First-principles data

- Ni4Pt4Cu (space group I4/mmm): DFT-r2SCAN interband ε2 (3 eV) 12, interband ε2 (5 eV) 5.1
- Ca₂ScZrSb₄ (space group P2/m, #10): r2SCAN+rVV10 interband ε2 (0.5 eV) 20, interband ε2 (0.75 eV) 16, interband ε2 (1 eV) 18, interband ε2 (1.25 eV) 16, interband ε2 (1.5 eV) 14, interband ε2 (2 eV) 8.5
- Ti₄PN₂ (space group Cmcm, #63): DFT-r2SCAN interband ε2 (0.5 eV) 69, interband ε2 (0.75 eV) 58, interband ε2 (1 eV) 44, interband ε2 (1.25 eV) 35, interband ε2 (1.5 eV) 31, interband ε2 (2 eV) 22
- CrMnFeAs (space group F4̄3m, #216): DFT-r2SCAN interband ε2 (3 eV) 29, interband ε2 (5 eV) 7.5
- YNi₄Ag (space group F4̄3m, #216): DFT-r2SCAN interband ε2 (3 eV) 9.2, interband ε2 (5 eV) 6.5
- Ca2Mg6Zn (space group C2/m): DFT-r2SCAN interband ε2 (3 eV) 5.2, interband ε2 (5 eV) 1.7
- CaScNi₂Ge₂ (space group P3̄m1, #164): DFT-r2SCAN interband ε2 (0.5 eV) 34, interband ε2 (0.75 eV) 23, interband ε2 (1 eV) 9.9, interband ε2 (1.25 eV) 7.0, interband ε2 (1.5 eV) 14, interband ε2 (2 eV) 17
- BaCaZnIn (space group F4̄3m, #216): DFT-r2SCAN interband ε2 (0.5 eV) 42, interband ε2 (0.75 eV) 30, interband ε2 (1 eV) 26, interband ε2 (1.25 eV) 22, interband ε2 (1.5 eV) 14, interband ε2 (2 eV) 16
- YNi₇O₁₂ (space group Im3̄, #204): r2SCAN+U interband ε2 (0.5 eV) 23, interband ε2 (0.75 eV) 15, interband ε2 (1 eV) 8.7, interband ε2 (1.25 eV) 11, interband ε2 (1.5 eV) 8.4, interband ε2 (2 eV) 5.7
- Sr₂Pt₆SnSi (space group C2/m, #12): DFT-r2SCAN interband ε2 (3 eV) 13, interband ε2 (5 eV) 4.5
- SrYPt₁₀ (space group Pmmm, #47): DFT-r2SCAN interband ε2 (0.5 eV) 92, interband ε2 (0.75 eV) 51, interband ε2 (1 eV) 54, interband ε2 (1.25 eV) 37, interband ε2 (1.5 eV) 29, interband ε2 (2 eV) 21
- Pd₈AgGa₂ (space group C2/m, #12): DFT-r2SCAN interband ε2 (3 eV) 10, interband ε2 (5 eV) 5.4
- TiVSb (space group I4/mmm, #139): DFT-r2SCAN interband ε2 (3 eV) 12, interband ε2 (5 eV) 8.4
- Sr₃Pd₂Ga₄ (space group C2/m, #12): DFT-r2SCAN interband ε2 (0.5 eV) 75, interband ε2 (0.75 eV) 35, interband ε2 (1 eV) 23, interband ε2 (1.25 eV) 23, interband ε2 (1.5 eV) 21, interband ε2 (2 eV) 8.8
- Pd2ZrAl (space group R-3m): DFT-r2SCAN interband ε2 (0.5 eV) 32, interband ε2 (0.75 eV) 41, interband ε2 (1 eV) 25, interband ε2 (1.25 eV) 18, interband ε2 (1.5 eV) 12, interband ε2 (2 eV) 10
- LaCuSi₂ (space group Cmcm, #63): DFT-r2SCAN interband ε2 (3 eV) 14, interband ε2 (5 eV) 7.9
- Zr₄NiIr (space group I422, #97): DFT-r2SCAN interband ε2 (0.5 eV) 100, interband ε2 (0.75 eV) 73, interband ε2 (1 eV) 46, interband ε2 (1.25 eV) 38, interband ε2 (1.5 eV) 30, interband ε2 (2 eV) 23
- ZrTa₆C₃S₆ (space group C2/m, #12): DFT-r2SCAN interband ε2 (0.5 eV) 61, interband ε2 (0.75 eV) 38, interband ε2 (1 eV) 29, interband ε2 (1.25 eV) 19, interband ε2 (1.5 eV) 11, interband ε2 (2 eV) 8.4
- LaPdGe (space group P6̄m2, #187): DFT-r2SCAN interband ε2 (3 eV) 10, interband ε2 (5 eV) 9.0
- TiCrMnIr (space group F4̄3m, #216): DFT-r2SCAN interband ε2 (0.5 eV) 13, interband ε2 (0.75 eV) 26, interband ε2 (1 eV) 39, interband ε2 (1.25 eV) 33, interband ε2 (1.5 eV) 36, interband ε2 (2 eV) 31
- Mg₅Ga₂Sn (space group I4/mcm, #140): DFT-r2SCAN interband ε2 (0.5 eV) 95, interband ε2 (0.75 eV) 67, interband ε2 (1 eV) 47, interband ε2 (1.25 eV) 42, interband ε2 (1.5 eV) 36, interband ε2 (2 eV) 28
- Zr2RhIrGe2 (space group Pmc21): DFT-r2SCAN interband ε2 (0.5 eV) 22, interband ε2 (0.75 eV) 15, interband ε2 (1 eV) 20, interband ε2 (1.25 eV) 30, interband ε2 (1.5 eV) 25, interband ε2 (2 eV) 21
- Ca₂AuAs₂ (space group C2/m, #12): DFT-r2SCAN interband ε2 (3 eV) 13, interband ε2 (5 eV) 6.7
- V2Ni6Ir (space group C2/m): DFT-r2SCAN interband ε2 (3 eV) 20, interband ε2 (5 eV) 6.2
- Ca₂Pd₁₅Ag₂ (space group R3̄m, #166): DFT-r2SCAN interband ε2 (3 eV) 11, interband ε2 (5 eV) 4.8
- MgCu₂Au₆ (space group C2/m, #12): DFT-r2SCAN interband ε2 (3 eV) 8.3, interband ε2 (5 eV) 5.0
- LaTaRu₂ (space group P4/mmm, #123): DFT-r2SCAN interband ε2 (3 eV) 21, interband ε2 (5 eV) 12
- CuAgAuZn₃ (space group P2₁/m, #11): DFT-r2SCAN interband ε2 (3 eV) 8.1, interband ε2 (5 eV) 3.9
- TiNb₂Mn (space group I4/mmm, #139): DFT-r2SCAN interband ε2 (0.5 eV) 66, interband ε2 (0.75 eV) 51, interband ε2 (1 eV) 50, interband ε2 (1.25 eV) 40, interband ε2 (1.5 eV) 34, interband ε2 (2 eV) 29
- MgRuSn (space group P4/nmm, #129): DFT-r2SCAN interband ε2 (0.5 eV) 14, interband ε2 (0.75 eV) 17, interband ε2 (1 eV) 27, interband ε2 (1.25 eV) 41, interband ε2 (1.5 eV) 25, interband ε2 (2 eV) 16
- La₂Mg₄PdAg (space group Amm2, #38): DFT-r2SCAN interband ε2 (3 eV) 6.6, interband ε2 (5 eV) 5.0
- Zr₂VMn₃ (space group P6₃/mmc, #194): DFT-r2SCAN interband ε2 (3 eV) 16, interband ε2 (5 eV) 9.6